Co-doped Rh Σ5 (310)[001] symmetric tilt grain boundary (fcc), solute swapped for a Rh atom 0.6 Å from the plane of the boundary, one per 0.91 nm² of boundary area | r²SCAN (remark: this method missed its lab check) | E_seg vs. substitutional solute in bulk Rh (E_seg < 0: segregation favored): -0.04 eV